Simulation summary

## BaPtCuIn5 (Imm2)
r2SCAN results
atomic volume: 24 Å3/atom